Computed values

- the reaction H2* + F* → HF* + H* on Al/Rh-terminated RhAl(110) precovered with 9.9 F per nm², 1.01 nm² cell: harmonic transition-state theory on optB88-vdW//rev-vdW-DF2 (remark: the same calculation in rev-vdW-DF2 missed its lab check on clean surfaces' barriers; the surface itself rearranges; it may split as it lands; the layer rearranges into a lower form than its reference; the layer has a lower arrangement that the search missed; the barrier may be too high, as the path starts above the reactants' lowest state; the search may have missed a lower arrangement of the layer; may include a further rebuilding of the surface; only an estimate, as no saddle converged) log10 of the forward rate coefficient in s⁻¹ per surface site at 200 °C, for unit coverages of the reactants -0.6, log10 of the forward rate coefficient in s⁻¹ per surface site at 300 °C, for unit coverages of the reactants 1.7, log10 of the forward rate coefficient in s⁻¹ per surface site at 400 °C, for unit coverages of the reactants 3.4
- In-Ga-Zn oxide (amorphous, 2:1:1 metal atomic ratio), Ga atom (with a share of the trapped electrons; neighbours O at 1.85, 1.90 and 1.90 Å; nearest metal Ga at 2.43 Å; 1.11 Å from the defect) at an O vacancy (charge 0; the missing O was bonded to 1 In and 2 Ga; nearest metals Ga at 1.1 Å, Ga at 1.7 Å, In at 2.6 Å, In at 3.0 Å and Zn at 3.3 Å): r2SCAN (remark: a learned potential made the glass) Δns in the atomic sphere relative to the same atom without the defect 0.14
- surface step SiH3CH3* → CH3* + SiH3* on Si-terminated C54-TiSi2(111) with a preadsorbed Ti coverage of 17.6 nm⁻², A = 1.36 nm²: harmonic transition-state theory on optB88-vdW//rev-vdW-DF2 (remark: the same calculation in rev-vdW-DF2 missed its lab check on clean surfaces' barriers; the program warned about an electronic state; an adsorbed state may be short-lived; it may split as it lands; the barrier may be far too high, as the path may not begin at the reactant's lowest pose; the path may rise further; only an estimate, as no saddle converged; further bonds break past the saddle) log10(k1/s⁻¹), forward step, T = 200 °C -3.8, log10(k1/s⁻¹), forward step, T = 300 °C -0.6, log10(k1/s⁻¹), forward step, T = 400 °C 1.5
- rutile GeO2 (P42/mnm), As on Ge's site next to interstitial H, charge +1, spin 1/2, about C1 symmetry, nucleus: Ge with 6 O at 1.85 to 1.91 Å, 3.41 Å from the atom with the most spin: DD-PBE0 on HSE06 geometries (remark: this charge is never the stable one) nuclear quadrupole coupling constant CQ of ⁷³Ge 17.2 MHz, Voronoi spin population of the atom 0.006 electrons
- an extra Nb atom in hydrogenated amorphous silicon carbonitride (SiCN:H) with 39% H, charge +3, Fermi level at mid-gap, mean over cells' lowest sites: r2SCAN (remark: not checked against measurements; the glass is a bond-switching model; the glass settled further in some cells) incorporation energy with respect to bulk Nb 6.62 eV, dissolution energy with respect to a free Nb atom 0.20 eV
- Ta4N3 (I4/mmm), migration of the magnesium interstitial, vacancy-ordered B1 superstructure: optB86b-vdW on r²SCAN geometries (remark: not checked against measurements) Em in the (001) plane 2.57 eV, upper bound on the migration barrier for three-dimensional diffusion 3.04 eV, solution energy at the highest saddle point, relative to bulk Mg 10.20 eV
- initially clean W(110) carrying 14.2 O per square nanometre, one impact of a neutral 15 eV Ar atom, impact along the surface normal, b = 1.43 Å relative to O 1.2 Å above the top and b = 1.75 Å relative to O 1.2 Å above the top, slab at 0 K, depths from the host's highest atom, sign negative above it: r²SCAN molecular dynamics (remark: one trajectory, not a mean) Ek(slab) after 64.6 fs 2.72 eV, Ek(slab) after 77.4 fs 2.62 eV, Ek(slab) after 89.4 fs 2.97 eV, Ek(slab) after 101.3 fs 4.23 eV, Ek(slab) after 113.1 fs 3.21 eV, Ek(slab) after 154.2 fs 4.51 eV
- hydroxyl-terminated α-Al2O3(0001) at a bridging OH coverage of 15.3 nm⁻², surface O atom (bonded to 2 Al, and to Al of the adsorbate; level with the adsorbate-free surface's top heavy atom) beside the adsorbed product of the step O-H* + AlBr3 → O-AlBr2* + HBr, adsorbate coverage of 0.73 per nm²: r²SCAN on r²SCAN+rVV10 geometries (remark: the product may have lower forms) O Bader charge (ground state) -1.65 e, Bader charge on O in the core-hole state, including the charge of the hole -0.93 e